[PBEsol on r2SCAN geometries] bare amorphous Al2O3, recoil ejection of O from the surface, kick along the outward normal to the O atom, which has 3 O-Al bonds to the surface and lies 0.71 Å below the highest atom, 1.11 nm² cell at 0 K (remark: not checked against measurements; a learned potential made the glass): ΔE for removal of neutral O to infinity (all atoms frozen) = 9.29 eV
[HSE06 on r2SCAN geometries] 2×1-reconstructed Si0.5Ge0.5(100) with one H on each dimer atom, modified by H-to-F replacement at 4.9 per nm², recoil ejection of Ge from the surface, kick along the outward normal to the Ge atom, which has 2 Ge-Si and 1 Ge-Ge bonds to the surface and lies 2.62 Å below the highest atom, 1.22 nm² cell at 0 K (remark: not checked against measurements): ΔE for removal of neutral Ge to infinity (all atoms frozen) = 5.71 eV
[r2SCAN] surface obtained by adding 4.8 F atoms per nm² to bare Mo(110), recoil ejection of F from the surface, kick along the outward normal to the F atom, which has 3 F-Mo bonds to the surface and is outermost, 0.84 nm² cell at 0 K (remark: this method missed its lab check on differences between elements' cohesive energies): ΔE for removal of neutral F to infinity (all atoms frozen) = 5.31 eV
[RPBE on r2SCAN geometries] bare p(2×2) buckled-dimer (100) surface of germanium modified by adding 4.7 fluorine atoms per square nanometer, recoil ejection of GeF from the surface, kick along the outward normal to the group GeF as a whole, which has 3 Ge-Ge bonds to the surface and whose Ge lies 1.64 Å below the highest atom, 1.28 nm² cell at 0 K (remark: the same calculation in r2SCAN missed its lab check on differences between elements' cohesive energies): neutral GeF removal energy at frozen geometry = 3.75 eV
[RPBE on r2SCAN geometries] α-cristobalite SiO2(101) with 4.9 F per nm², then modified (O replaced by 2 F: 3.7 per nm²), recoil ejection of SiF3 from the surface, kick along the outward normal to the group SiF3 as a whole, which has 1 Si-O bond to the surface and whose Si lies 1.02 Å below the highest atom, 1.63 nm² cell at 0 K (remark: not checked against measurements): neutral SiF3 removal energy at frozen geometry = 5.59 eV
[r2SCAN] a-HfO2 with OH at 6.7 per 100 Å², recoil ejection of H from the surface, kick along the outward normal to the H atom, which has 1 H-O bond to the surface and is outermost, 1.19 nm² cell at 0 K (remark: not checked against measurements; a learned potential made the glass): ΔE for removal of neutral H to infinity (all atoms frozen) = 5.12 eV
[r2SCAN] initially bare TiN(100), then modified (N replaced by 3 F: 2.8 per nm²), recoil ejection of F from the surface, kick along the outward normal to the F atom, which has 4 F-Ti bonds to the surface and lies 2.13 Å below the highest atom, 0.71 nm² cell at 0 K (remark: not checked against measurements): ΔE for removal of neutral F to infinity (all atoms frozen) = 6.17 eV
[PBEsol on r2SCAN geometries] surface obtained by adding 1.1 Br atoms per nm² to bare Al(110), recoil ejection of AlBr from the surface, kick along the outward normal to the group AlBr as a whole, which has 7 Al-Al bonds to the surface and whose Al lies 2.32 Å below the highest atom, 0.90 nm² cell at 0 K (remark: the same calculation in r2SCAN missed its lab check on differences between elements' cohesive energies): neutral AlBr removal energy at frozen geometry = 2.54 eV
[r2SCAN+rVV10 on r2SCAN geometries] GaN(0001), with H on three in four of the top Ga atoms, recoil ejection of GaH from the surface, kick along the outward normal to the group GaH as a whole, which has 3 Ga-N bonds to the surface and whose Ga lies 1.55 Å below the highest atom, 1.05 nm² cell at 0 K (remark: not checked against measurements): neutral GaH removal energy at frozen geometry = 7.96 eV
[r2SCAN+rVV10 on r2SCAN geometries] Cl-doped ML MoS2, 2.9 nm⁻² of Cl on S sites, recoil ejection of MoCl from the surface, kick along the outward normal to the group MoCl as a whole with ligands that it shared with its neighbours, which has 4 Mo-S, 1 Mo-Cl and 2 Cl-Mo bonds to the surface and whose Mo lies 1.90 Å below the highest atom, 1.40 nm² cell at 0 K (remark: not checked against measurements): neutral MoCl removal energy at frozen geometry = 9.47 eV
[RPBE on r2SCAN geometries] initially bare Si(100), with buckled dimers (p(2×2)), then modified (added H: 8.5 per nm²), recoil ejection of SiH2 from the surface, kick along the outward normal to the group SiH2 as a whole, which has 2 Si-Si bonds to the surface and whose Si lies 1.28 Å below the highest atom, 1.18 nm² cell at 0 K (remark: the same calculation in r2SCAN missed its lab check on differences between elements' cohesive energies): neutral SiH2 removal energy at frozen geometry = 4.37 eV
[RPBE on r2SCAN geometries] AlN(0001) with 0.75 ML F (three per four top-layer Al atoms), recoil ejection of Al from the surface, kick along the outward normal to the Al atom, which has 3 Al-N and 2 Al-F bonds to the surface and lies 1.69 Å below the highest atom, 1.00 nm² cell at 0 K (remark: not checked against measurements): ΔE for removal of neutral Al to infinity (all atoms frozen) = 12.34 eV
[r2SCAN+rVV10 on r2SCAN geometries] clean MgO(100) after replacing O with 2 F at 8.5 nm⁻², recoil ejection of MgF4 from the surface, kick along the outward normal to the group MgF4 as a whole with ligands that it shared with its neighbours, which has 1 Mg-O and 6 F-Mg bonds to the surface and whose Mg is outermost, 1.41 nm² cell at 0 K (remark: not checked against measurements; may be of another electronic state than r2SCAN's): neutral MgF4 removal energy at frozen geometry = 18.91 eV
[r2SCAN+rVV10 on r2SCAN geometries] surface obtained by adding 4.6 N atoms per nm² to bare Cu(111), recoil ejection of CuN from the surface, kick along the outward normal to the group CuN as a whole with ligands that it shared with its neighbours, which has 8 Cu-Cu, 1 Cu-N and 3 N-Cu bonds to the surface and whose Cu lies 0.27 Å below the highest atom, 0.66 nm² cell at 0 K (remark: the same calculation in r2SCAN missed its lab check on differences between elements' cohesive energies): neutral CuN removal energy at frozen geometry = 7.44 eV
[RPBE on r2SCAN geometries] W(110), with half a layer of O in threefold hollows (2×1), recoil ejection of O from the surface, kick 25° from the outward normal at a random open azimuth to the O atom, which has 3 O-W bonds to the surface and is outermost, 1.13 nm² cell at 0 K (remark: the same calculation in r2SCAN missed its lab check on differences between elements' cohesive energies): ΔE for removal of neutral O to infinity (all atoms frozen) = 6.83 eV
[HSE06 on r2SCAN geometries] rearranged amorphous InGaZnO4 with OH, then modified by adding 5.2 HCl per nm², recoil ejection of ZnCl from the surface, kick along the outward normal to the group ZnCl as a whole, which has 1 Zn-O and 2 Zn-Cl bonds to the surface and whose Zn lies 1.47 Å below the highest atom, 1.16 nm² cell at 0 K (remark: not checked against measurements; a learned potential made the glass): neutral ZnCl removal energy at frozen geometry = 6.19 eV
[r2SCAN] fluorinated rutile GeO2(110), with 5.6 terminal F and 5.6 bridging F per nm², recoil ejection of Ge from the surface, kick along the outward normal to the Ge atom, which has 4 Ge-O and 2 Ge-F bonds to the surface and lies 1.96 Å below the highest atom, 1.07 nm² cell at 0 K (remark: not checked against measurements): ΔE for removal of neutral Ge to infinity (all atoms frozen) = 16.18 eV
[RPBE on r2SCAN geometries] β-Si3N4(0001) with 6.0 NH2 and 6.0 NH per nm², then modified (NH2 replaced by Cl: 0.7 per nm²), recoil ejection of SiCl from the surface, kick along the outward normal to the group SiCl as a whole, which has 3 Si-N bonds to the surface and whose Si lies 2.30 Å below the highest atom, 1.50 nm² cell at 0 K (remark: not checked against measurements): neutral SiCl removal energy at frozen geometry = 11.39 eV